First-principles data

Within DFT-PBEsol, hexagonal rubidium thallium scandium selenide RbTlSc2Se4 (P-6m2, No. 187) (remark: without LO-TO splitting) is found to have a maximum zone-center phonon frequency (no LO-TO splitting) of 287 cm^-1.
tetragonal gallium scandium aluminum nitride GaScAl2N4 (I-4m2, No. 119) was studied in DFT-HSE06, where its CBM effective mass equals 0.31 m0.
Pb2HgO2Cl2 (C2/m) was studied in rev-vdW-DF2, where its volume equals 22.0 Å³ per atom.
cubic PdIn intermetallic (Pm-3m, No. 221) ((110)-plane biaxial strain: +2.4%) was studied in DFT-PBEsol (remark: doubtful: two programs disagree under PBEsol), where its RI at 193 nm equals 1.344.